At the DFT (r2SCAN) level, an O atom (bonded to 4 In; 3.82 Å from the defect) at an O vacancy holding one H (charge -1; as H on metal; the missing O was bonded to 2 In and 1 Ga; nearest metals Ga at 1.5 Å, In at 2.0 Å, In at 2.6 Å, In at 3.2 Å and Ga at 3.2 Å) in amorphous indium-gallium oxide (2:1 In:Ga) (remark: such values missed their lab check; a learned potential made the glass; it may ionize in a larger cell; metals trap two of the electrons, and in HSE06 such forms are almost never as stable as charge +1) shows a C_Q (e²qQ/h) of ¹⁷O of -2.78 MHz and a η (EFG) of 0.66.

According to r2SCAN+rVV10, the band of the bend of CH bonded to two C and Ru (mixed with the C-C stretch of CH bonded to two C and Ru; the 3rd highest in wavenumber of 6 such; 2 modes per cell) at the reacting site after the step RuCp2 → Ru(C5H5)* + C5H5* on bare Ta(110) surface (1.2 nm² cell) (remark: the product may have lower forms) has a portion of the band attributable to the stated motion of 78 %.

According to HSE06 on r2SCAN geometries, a Zn atom (neighbours O at 1.94, 1.97, 1.97 and 2.34 Å; nearest metal Ga at 2.98 Å; 3.84 Å from the defect) at an O vacancy (charge +1; the missing O was bonded to 2 Ga and 1 Zn; nearest metals Ga at 1.7 Å, Zn at 2.3 Å, Ga at 3.1 Å, Ga at 3.3 Å and Ga at 3.4 Å) in amorphous Ga-Zn oxide (Ga:Zn = 2:1) (remark: a learned potential made the glass; it may ionize in a larger cell; this form is never the stable one in HSE06) has a s-orbital spin population in the atom's PAW sphere of 0.005 electrons, a np↑ − np↓ within the atomic PAW sphere of 0.002 electrons and a d component of the site-projected spin magnetisation (PAW sphere) of 0.001 electrons.

According to ωB97M-V/SMD//B3LYP-D4, neutral In–N bond hydrolysis in InF₂(H₂O)–NHIn(OH)₂(H₂O) (InN cluster model) in water (3 further explicit waters, in pure water, hydrolysis) (remark: this method missed its lab check; includes the metal's uptake of water; the metal may hold too few waters; forms with a further bridge, which can be much lower, were left out) has a reactant complex (RC) electronic energy relative to infinitely separated reactants of -117.8 kJ/mol, an electronic energy of the transition state relative to the separated reactants (In-N breaks and H transfer) of -50.2 kJ/mol and an electronic energy change from the isolated reactants to the product complex of -118.1 kJ/mol.

According to DFT (r2SCAN), a free-standing 3 nm thick (010) film of NiSi (Pnma) (18 atomic layers, with 3.5 N atoms/nm² adsorbed in an ordered layer on the top face) has an adsorbate height h_N measured from the film's topmost atom of 0.41 Å, a d_min(N_ads–Si) of 1.73 Å and a d_min(N_ads–Ni) of 2.06 Å.

At the DD-r2SCAN + one-dimensional multiphonon theory with HSE06 coupling level, Fe on Al's site in rhombohedral LaAlO3 (R-3c) (net spin 3 μB at charge +2 and 2 μB at charge +1) (remark: the spin is unsure; a lower electronic state was found; such values missed their lab check badly, and real capture can be far faster) shows a direct NMP hole capture cross section, 300 K, charge state +1 of 5.5e-19 cm².

According to r2SCAN+rVV10 + transition-state theory with a kT/h prefactor, a regular Si-N bond adjacent to the Si₃N₄/Si(001) interface (1.7 Å into the amorphous Si3N4 from interface 2, total charge 0, reaction: among the atoms of Si-N + H2, a step that breaks H-H and forms Si-H and N-H) (remark: one path at one site in one model; a more direct path may be much lower; not checked against measurements) has a log10 of the zero-point-energy-corrected forward reaction frequency in Hz (s⁻¹) at 125 °C of -18.1, a log10 of the zero-point-energy-corrected forward reaction frequency in Hz (s⁻¹) at 400 °C of -5.2, a log10(k_rev/s⁻¹) with zero-point energy correction at 125 °C of -0.3 and a log10(k_rev/s⁻¹) with zero-point energy correction at 400 °C of 5.3.

According to hybrid DFT (HSE06), B on Si's site next to Ge on Si's site in 4H-SiC (P63mc) (4H polytype, charge 0, spin 1/2, on the hexagonal site of Si and the hexagonal site of Si, about C1 symmetry, nucleus: Ge with 4 C at 1.96 to 1.98 Å, part of the defect, 3.66 Å from the atom with the most spin) (remark: the isotropic part lacks core polarization) has a ⁷³Ge isotropic HF parameter a of 0.83 MHz and a uniaxial part (A∥ − A_iso)/2 of the Ge-73 hyperfine tensor of -0.07 MHz.

According to PBEsol on HSE06 geometries, interstitial H (charge -1; 1.3 Å into the amorphous SiO2 from the Si0.75Ge0.25/SiO2 interface at the channel's lower face; nearest its centre are H at 0.0 Å, Si at 1.5 Å and H at 2.3 Å) in a stack of Si₀.₇₅Ge₀.₂₅(001) channel strained to Si with HfO₂/SiO₂ as gate dielectric (remark: atoms' shifts narrowly missed their lab check; one small model of the interface; the alloy is an ordered stand-in) has a defect-induced ΔEB(Si 2p) (initial state, one atom 3.2 Å from the defect center, lower of 2 distinct values there) of -0.30 eV, an initial-state ΔBE(Si 2p) due to the defect (single atom, higher ΔBE of 2 site types 3.2 Å from defect center) of -0.11 eV, a change in initial-state Si 2p binding energy caused by the defect at one atom 3.4 Å from its centre of -0.19 eV, a change in initial-state O 1s binding energy caused by the defect at one atom 3.5 Å from its centre of -0.08 eV, a change in initial-state O 1s binding energy caused by the defect at one atom 3.6 Å from its centre of -0.07 eV and a change in initial-state O 1s binding energy caused by the defect at one atom 3.7 Å from its centre of -0.13 eV.

According to DFT (r2SCAN), cleavage along a (001) plane doped with Sc at Mo sites in molybdenum disilicide (I4/mmm) (C11b structure, 2.44 Sc per nm² or 1 per 4 primitive cells of the plane, neutral cell, cut between atomic planes 1.33 Å apart, with Si outermost on both sides) has a cohesive stress at a rigid separation of 0.25 Å of 25.0 GPa, a cohesive stress at a rigid separation of 0.45 Å of 31.6 GPa, a cohesive stress at a rigid separation of 0.57 Å of 32.5 GPa, a cohesive stress at a rigid separation of 0.65 Å of 32.2 GPa, a cohesive stress at a rigid separation of 0.9 Å of 28.7 GPa and a cohesive stress at a rigid separation of 1.4 Å of 16.3 GPa.

At the hybrid DFT (HSE06) level, the complex formed by a Hf substitutional on Y and the O self-interstitial in C-type yttria (charge 0, spin 1/2, on the Y site with 6 O at a mean 2.28 Å, about C1 symmetry, nucleus: Hf with 7 O at 2.11 to 2.23 Å, part of the defect, 2.11 Å from the atom with the most spin) (remark: this charge is never the stable one; the isotropic part lacks core polarization) shows a ¹⁷⁷Hf principal hyperfine coupling constant (smallest in magnitude) of -24.7 MHz, a ¹⁷⁷Hf HFC principal value Aii (second largest in magnitude) of -25.3 MHz and a principal component of A(¹⁷⁷Hf) with the largest absolute value of -27.5 MHz.

According to r2SCAN+rVV10 on rev-vdW-DF2 geometries, an ordered monolayer of the carboxylic acid C12H24O3 (R-COOH → RCOO* + H*, R = 11-hydroxyundecyl, H* on a surface anion) on bare GaN(10-10) (3.04 molecules per nm², 1 per cell) (remark: not checked against measurements) has a monolayer formation energy per molecule from the uncoated substrate and the vapor (negative values favorable) of -4.59 eV.

At the PW6B95-D3(BJ)//ωB97X-D3(BJ) level, the gas-phase abstraction Ru(EtCp)(dmpd) + F → Ru(CH3C(CH2)CHC(CH2)CH2)(EtCp) + HF (dmpd: 2,4-dimethylpentadienyl) (remark: the same calculation in ωB97M-V missed its lab check on activation energies) shows a ΔH‡ (298 K, doublet path, vs. separated reactants) of -125.9 kJ/mol.

At the r2SCAN on r2SCAN+rVV10 geometries level, a surface O atom (bonded to 4 Al; level with the adsorbate-free surface's top heavy atom) beside reacted WCl6 (split into Cl5OW (with O from the slab, on Al) and Cl (on Al)) on clean α-Al₂O₃(0001) slab (coverage 0.73 per nm²) (remark: other products may be lower) shows a Bader charge on O in the ground state of -1.69 e and a Bader charge of O with the core hole (hole charge included) of -0.97 e.

According to r2SCAN ΔSCF on r2SCAN+rVV10 geometries, an N atom (bonded to 2 C and Hf, and to Si of the surface; one of 2 alike) of intact adsorbed Hf(NMe2)4 on bare Si0.5Ge0.5(100), with buckled dimers (p(2×2)) (coverage 0.82 per nm²) (remark: its lab check passed, but had no case like this; one random arrangement of the alloy; a bond of the surface opens) has a N 1s BE (vs. E_vac of the adsorbate-free surface, one-point calibration to experiment) of 404.26 eV.

At the LAK on r2SCAN geometries level, an O atom (bonded to 2 In and 2 Ga; 3.26 Å from the defect) at interstitial H (charge +1; as a hydroxyl; nearest metals Ga at 2.4 Å, Zn at 2.5 Å, In at 2.9 Å, Zn at 3.0 Å and Ga at 3.3 Å) in amorphous InGaZnO4 (cooled at 3 K/ps) (remark: such values missed their lab check; a learned potential made the glass; the sign means little, as η is near 1) shows a C_Q (e²qQ/h) of ¹⁷O of 2.29 MHz.

At the r2SCAN on r2SCAN+rVV10 geometries level, the reaction Si-H + H2 → Si-H + H2 of one molecule with one Si-H bond in hydrogenated a-SiCN containing 21 atom % H (Si₄₆N₃₂C₂₆H₂₈ supercell) (at one 1.46 Å bond picked for a low product, with the attacked Si bonded to 1 H, 2 N and 1 C, and the leaving H to 1 Si) (remark: not checked against measurements; the glass is a bond-switching model; this glass's gap and easiest reactions may be those of defects) shows an initial-state energy (molecule next to the bond) referenced to the free gas and the bare glass of -0.05 eV.

According to DFT (r2SCAN), a Ga atom (bonded to 4 O; 2.52 Å from the defect) at an O vacancy holding two H (charge +2; as one H on metal and a hydroxyl; the missing O was bonded to 3 Ga; nearest metals Ga at 1.8 Å, Ga at 2.1 Å, Ga at 2.1 Å, Ga at 3.1 Å and Ga at 3.6 Å) in amorphous indium-gallium oxide (1:5 In:Ga) (remark: not checked against measurements; a learned potential made the glass; without the cell's charged background, about 0.2 eV higher per unit of positive charge; with the core hole its sign may differ) has an initial-state gallium 1s core-electron binding energy minus its mean value in the film without defects of 0.14 eV and a Ga 1s binding energy shift in the initial-state approximation, relative to the same atom without the defect of 0.39 eV.

According to DFT (r2SCAN), a Cr substitutional on Zn in zinc(II) oxide (in its lowest form at each charge) (remark: not checked against measurements) has a lowest principal value of the defect elastic dipole, q = +2, Fermi energy at the valence-band maximum (expansion positive) of 4.2 eV, an intermediate principal component of the defect elastic dipole in charge state +2, Fermi energy at the valence-band maximum, positive for a defect that expands the host of 6.5 eV and a largest principal value of the elastic dipole tensor in charge state +2 with the Fermi level at the VBM (positive for lattice expansion) of 6.5 eV.

At the rev-vdW-DF2 with HSE06 band edges level, an Er substitutional on In in indium(III) nitride (with the pure elements as reservoirs) (remark: an unsure finite-size correction; the guest's 4f shell is frozen; not checked against measurements) shows a formation energy ΔEf with the Fermi level at the center of the bandgap of -3.05 eV and a lowest-formation-energy charge state at midgap of 0.00 e.

At the r2SCAN + T-matrix and Boltzmann transport level, the Na interstitial in beta-silicon nitride (charge +1, no free-carrier scattering, 1e20 defects/cm³) (remark: this method missed its lab check on dopants that give free carriers; the defect's scattering is probably a little low; this method makes the pure crystal's conductivity far too high; rough, as an atom is too loosely held to be harmonic) shows an average defect scattering rate of 2 THz phonons from the force-constant difference alone of 0.89 ns⁻¹, an average defect scattering rate of 3 THz phonons from the force-constant difference alone of 14 ns⁻¹, an average defect scattering rate of 4 THz phonons from the force-constant difference alone of 120 ns⁻¹, an average defect scattering rate of 6 THz phonons from the force-constant difference alone of 24 ns⁻¹, an average defect scattering rate of 8 THz phonons from the force-constant difference alone of 45 ns⁻¹ and an average defect scattering rate of 12 THz phonons from the force-constant difference alone of 28 ns⁻¹.

At the PBEsol ΔSCF on r2SCAN geometries level, the complex formed by a S substitutional on O and a W substitutional on Hf in monoclinic hafnia (P2₁/c) (charge +2, on the O site with 3 Hf at 2.04 to 2.14 Å, atom: Hf with 6 O at 2.03 to 2.26 Å and 1 S at 2.58 Å, 2.6 Å from the defect) (remark: such values missed their lab check, which had only other elements; the frozen core may make Hf's shifts 10 to 20% too large) shows a change in hafnium 4f binding energy from its perfect-crystal value of 0.33 eV.

At the HSE06 at r2SCAN's lattice level, the O self-interstitial in cubic indium(III) oxide (charge -2, C3 symmetry) shows an average O–In bond length (4 bonds of the defect O, 80-site supercell, single k-point) of 2.149 Å.

At the RPBE//rev-vdW-DF2 level, an adlayer of EtCp on Rh(100) (1.82 nm² cell) (remark: not checked against measurements; a forced packing, past saturation) shows an adlayer formation energy per adsorbate at 3.9/nm², with gaseous CH₄ and H₂ as reference states of 8.33 eV.